With hybrid DFT (HSE06), we obtain for the germanium–germanium complex (Ge_{La}–Ge_{La}) in hexagonal La2O3 (charge -1, spin 1/2, about C1 symmetry, nucleus: Ge with 3 O at 1.93 to 1.97 Å, part of the defect, 4.18 Å from the atom with the most spin) (remark: this charge is never the stable one; the isotropic part lacks core polarization) a ⁷³Ge A-tensor principal component with the smallest absolute value of -0.21 MHz, a ⁷³Ge A-tensor principal component (second largest in magnitude) of -0.22 MHz and a largest-magnitude principal value of the ⁷³Ge hyperfine tensor of -0.34 MHz.
With hybrid DFT (HSE06), we obtain for the nitrogen–nitrogen complex (N_{O}–N_{O}) in tetragonal GeO2 (charge 0, spin 1, about C2h symmetry, nucleus: Ge with 5 O at 1.86 to 1.92 Å and 1 N at 1.91 Å, 1.91 Å from the atom with the most spin, mean of 4 alike) (remark: the isotropic part lacks core polarization) a ⁷³Ge A-tensor principal component with the smallest absolute value of 9.43 MHz, a ⁷³Ge A-tensor principal component (second largest in magnitude) of 9.47 MHz and a largest-magnitude principal value of the ⁷³Ge hyperfine tensor of 10.2 MHz.
Calculations on the zinc–germanium complex (Zn_{Al}–Ge_{Al}) in sapphire (Al2O3) (charge +1, spin 1/2, about C1 symmetry, nucleus: Ge with 6 O at 1.81 to 1.96 Å, part of the defect, 3.22 Å from the atom with the most spin) with hybrid DFT (HSE06) (remark: the isotropic part lacks core polarization) yield a ⁷³Ge A-tensor principal component with the smallest absolute value of 1.12 MHz, a ⁷³Ge A-tensor principal component (second largest in magnitude) of 1.19 MHz and a largest-magnitude principal value of the ⁷³Ge hyperfine tensor of 1.27 MHz.
With hybrid DFT (HSE06), we obtain for the silicon–sulfur complex (Si_{Ge}–S_{Ge}) in Ge (at the measured lattice, charge +1, spin 1/2, about Cs symmetry, nucleus: Ge with 4 Ge at 2.42 to 2.44 Å, 2.42 Å from the atom with the most spin) (remark: the isotropic part lacks core polarization) a ⁷³Ge A-tensor principal component with the smallest absolute value of 1.04 MHz, a ⁷³Ge A-tensor principal component (second largest in magnitude) of 1.79 MHz and a largest-magnitude principal value of the ⁷³Ge hyperfine tensor of -2.87 MHz.